CoLaGe (P4/nmm, #129), (0 0 1) facet | DFT (r2SCAN) | E_vac − EF: 2.00 eV
PdRe3 (P6_3/mmc, #194), (0001) facet | DFT (r2SCAN) | E_vac − EF: 5.32 eV
CdLi2Sb (Fm-3m, #225), (2 1 1) facet | r2SCAN+rVV10 | E_vac − EF: 4.02 eV
Ba (Im-3m), (310) surface | r2SCAN+rVV10 | E_vac − EF: 2.35 eV; vs experimental value: Ba (bcc, Im-3m): work function 2.5 eV (photoelectric)
AlMnY (Imma, #74), (1 2 1) facet | DFT (r2SCAN) | E_vac − EF: 3.48 eV
LaAu4In2 (I4/mmm), (112) surface | DFT (r2SCAN) | E_vac − EF: 4.05 eV
Pd13Ge2 (P-1), (1-21) surface | RPBE | E_vac − EF: 4.81 eV
Sc5Sb2Te2 (Cmce, #64), (1 0 0) facet | r2SCAN+rVV10 | E_vac − EF: 3.74 eV
Rh2Mo (Cmcm, #63), (1 0 0) facet | DFT (r2SCAN) | E_vac − EF: 4.38 eV
D019 Ti3In (P63/mmc), (30-31) surface | DFT (r2SCAN) | E_vac − EF: 4.18 eV
Ta2Cr2C3 (R-3m), (0001) surface | DFT (r2SCAN) | E_vac − EF: 4.08 eV
alpha-MoSi2 (I4/mmm), (110) surface | r2SCAN+rVV10 | E_vac − EF: 4.17 eV; vs experimental value: MoSi2 (I4/mmm): work function 4.73 eV
B20 NiSi (P2_13, #198), (1 1 0) facet, spin polarisation off | DFT (r2SCAN) | E_vac − EF: 4.83 eV; vs experimental value: NiSi (Pnma): work function 4.84 eV (approximate value)
Pd6S (P-31c), (11-22) surface | DFT (r2SCAN) | E_vac − EF: 4.91 eV
MoNb2Hf (Fm-3m, #225), (1 1 0) facet | DFT (r2SCAN) | E_vac − EF: 4.36 eV
Sc6Mg2C (Fm-3m), (110) surface | r2SCAN+rVV10 | E_vac − EF: 3.44 eV